First-principles data

LiNbO3-type ZnGeO3 (R3c), Nb substituting for Ge, 1 in 8 by DFT-r2SCAN → net magnetic moment of the simulation cell (spin only) 0.926 μ_B, max. atomic spin moment ms 0.481 μ_B
zirconium diiodide (ZrI₂), point defect V_Zr⁰ in a sheet, supercell of 36 atoms by DFT-r2SCAN → net magnetic moment of the simulation cell (spin only) 2 μ_B, max. atomic spin moment ms 0.363 μ_B
Cs₂SeS₂ (Cmc2₁), point defect Cl_S, 1 of 12 replaced by r²SCAN+D3(BJ) → net magnetic moment of the simulation cell (spin only) 1 μ_B, max. atomic spin moment ms 0.250 μ_B
SnGe₁₄Si (R3m), point defect V_Ge⁰ (site 4 of 14), supercell of 48 atoms by WC (remark: doubtful) → net magnetic moment of the simulation cell (spin only) 0.001 μ_B
RbMgIrCl6 (P312), neutral Rb interstitial, 27-atom cell by DFT-PBEsol → net magnetic moment of the simulation cell (spin only) 1 μ_B, max. atomic spin moment ms 0.193 μ_B
rhombohedral Sb2Te3 (R-3m), Nb substituting for Sb, 1 in 14 by TM → net magnetic moment of the simulation cell (spin only) 1.999 μ_B, max. atomic spin moment ms 1.260 μ_B
strontium orthovanadate (Sr₃V₂O₈) (R3̄m), point defect Sc_Sr (6-fold site), 1 of 12 replaced by DFT-r2SCAN → net magnetic moment of the simulation cell (spin only) 1 μ_B, max. atomic spin moment ms 0.121 μ_B
Mg₂HgZnSe₄ (I4̄2m), point defect Cu_Mg, 1 of 8 replaced by DFT-PBEsol (remark: doubtful) → net magnetic moment of the simulation cell (spin only) 0.396 μ_B, max. atomic spin moment ms 0.114 μ_B
CsRbK₂Cl₄ (P2/m), point defect V_Cs⁰, supercell of 32 atoms by r²SCAN+rVV10 → net magnetic moment of the simulation cell (spin only) 1 μ_B, max. atomic spin moment ms 0.148 μ_B
Cd₃Se₂Te (P31m), point defect Sb_Cd (next to 4 Se), 1 of 18 replaced by mBJ → net magnetic moment of the simulation cell (spin only) 1 μ_B, max. atomic spin moment ms 0.338 μ_B
Mg₂Cd₂Zn₃O₇ (R3m), point defect V_Mg⁰ (site 1 of 2), supercell of 42 atoms by DFT-PBEsol (remark: doubtful: the moment doesn't fit the electron count, so bands are partly filled on this k-mesh) → net magnetic moment of the simulation cell (spin only) 1.757 μ_B, max. atomic spin moment ms 0.298 μ_B
TaN (I41md), neutral N vacancy, 36-atom cell by mBEEF (remark: doubtful: the moment doesn't fit the electron count, so bands are partly filled on this k-mesh) → net magnetic moment of the simulation cell (spin only) 0.630 μ_B, max. atomic spin moment ms 0.075 μ_B
CsAuCdSe₂ (C2/m), point defect V_Cd⁰, supercell of 30 atoms by DFT-r2SCAN (remark: doubtful: the moment doesn't fit the electron count, so bands are partly filled on this k-mesh) → net magnetic moment of the simulation cell (spin only) 1.411 μ_B, max. atomic spin moment ms 0.216 μ_B
SrCaNF (R3m), S substituting for F, 1 in 13 by DFT-r2SCAN → net magnetic moment of the simulation cell (spin only) 1 μ_B, max. atomic spin moment ms 0.133 μ_B
NaH2S2O4 (C2), As substituting for S (2-fold site), 1 in 8 by DFT-r2SCAN → net magnetic moment of the simulation cell (spin only) 1 μ_B, max. atomic spin moment ms 0.379 μ_B
alpha′-gallium(III) sulfide (Cc), point defect Hg_Ga (site 1 of 2), 1 of 16 replaced by DFT-PBEsol (remark: doubtful: the moment doesn't fit the electron count, so bands are partly filled on this k-mesh) → net magnetic moment of the simulation cell (spin only) 0.686 μ_B, max. atomic spin moment ms 0.197 μ_B